DFT results

Se (10-10) (P3121)/NaH (100) (Fm-3m) | r²SCAN+rVV10 | work of separation: 0.259 J/m² | shortest distance across: 2.69 Å | interface dipole: 0.573 eV